Simulation summary

AlN (aluminium nitride), platinum substituting for aluminum, charge -1, spin 1, about Cs symmetry, nucleus: N with 4 Al at 1.90 to 1.91 Å, 3.05 Å from the atom with the most spin by PBEsol on HSE06 geometries (remark: the sign means little, as η is near 1) -> ¹⁴N nuclear quadrupole coupling constant -0.14 MHz